Calculated properties

hydroxylated monoclinic HfO$_2$($\bar{1}$11) (2.3 terminal OH nm⁻², 2.3 bridging OH nm⁻²), etch step *Hf + *OH + HF(g) + HF(g) → *Hf-F + HF(g) + H2O(g) (HF turning OH into H2O, with a second HF as the proton's relay), surface unit cell of 1.31 nm² / ωB97M-V//r2SCAN+rVV10 (remark: not checked against measurements; a better way to the gas may need less) / co-desorption energy of the two gaseous products: 2.40 eV
P42/nmc tetragonal Hf$_{0.5}$Zr$_{0.5}$O$_2$, Be on 3.12% of cation sites, compensating O vacancies on 1.56% of O sites, in-plane cell vectors of the polar phase's (111) plane scaled by 0% biaxial strain, own orientation of lowest energy, one special quasi-random Zr$_{16}$Hf$_{15}$BeO$_{63}$ cell / HSE06 on r2SCAN+rVV10 geometries (remark: the same calculation in r2SCAN+rVV10 missed its lab check) / energy relative to the polar o-phase (Pca2_1) film: 23.9 meV per formula unit
the reaction SiH3N(CH3)2* → SiH2N(CH3)2* + H* on Si-terminated CoSi2(111) precovered with 3.4 acac per nm², 1.49 nm² cell, acac: acetylacetonate / optB88-vdW//rev-vdW-DF2 (remark: the same calculation in rev-vdW-DF2 missed its lab check on clean surfaces' barriers; the layer has a lower arrangement that the search missed; the surface itself rearranges; counts from the reactant's rearranged layer; the top may be too high, as its layer is in a higher form than the reactant's) / E$_{TS}$ relative to the gas-phase reactant: 0.62 eV
the gas-phase oxidative addition Rh(EtCp) + GeH4 → RhH(EtCp)(GeH3) / ωB97M-V on a saddle from the learned potential OrbMol-v2 (remark: not checked against measurements; DFT didn't confirm this saddle) / transition-state electronic energy relative to the separated reactants, triplet path, step 2 of 2: -94.8 kJ/mol
reaction Cu(Me-amd)* → Cu* + Me-amd* on Al-terminated θ-CuAl2(001) precovered with 16.4 H per nm², 1.46 nm² cell, Me-amd: N,N'-dimethylacetamidinate / RPBE//rev-vdW-DF2 (remark: the surface itself rearranges; the layer rearranges into a higher form than its reference, and a lower one may exist; an adsorbed state may be short-lived; it may split as it lands; the saddle has no imaginary mode on a rigid slab; the search may have missed a lower arrangement of the layer; may include a further rebuilding of the surface) / intrinsic activation energy of the surface step, from the adsorbed reactant: 0.20 eV
monoclinic ZrO2 (P21/c), Rh on Zr's site, charge +1, spin 1, about C1 symmetry, nucleus: Zr with 7 O at 2.03 to 2.32 Å, 3.45 Å from the atom with the most spin / r2SCAN on HSE06 geometries (remark: not checked against measurements) / ⁹¹Zr nuclear quadrupole coupling constant (NQCC): -19.9 MHz
4H-SiC, F at an interstitial site complexed with a substitutional Ga impurity at the Si site, 4H polytype, charge 0, on the Si site with 4 C at 1.89 to 1.90 Å, atom: F with 1 C at 1.47 Å and 1 Ga at 1.83 Å, part of the defect / r2SCAN ΔSCF (remark: such values missed their lab check, which had only other elements) / F 1s binding energy minus that of fluorine substituting for carbon in charge state +1: -0.79 eV / initial-state component of the F 1s XPS chemical shift, referenced to fluorine substituting for carbon in the +1 charge state: -0.62 eV / F 1s XPS shift due to final-state effects (referenced to fluorine substituting for carbon in the +1 charge state): -0.17 eV
aqueous cleavage of the Si-O bond of Si(CH$_2$OH)(OH)$_2$-OSiH$_3$ (a cluster model of a low-k film or a silane's monolayer) by HF, explicit solvation by 3 further H2O, 1 mol dm⁻³ etchant, by an associative mechanism / ωB97M-V/SMD//B3LYP-D4 (remark: this method missed its lab check) / G$_{rel}$ of the product complex (25 °C, reference: infinitely separated reactants): 13.4 kJ/mol